[PBE] SnPb3Te4 in Pm-3m (remark: doubtful: the cell and its end members may not have kept one structure): energy of mixing ΔE_mix (reference states: SnTe and PbTe, both in space group Fm3̄m) = 4.193 meV atom⁻¹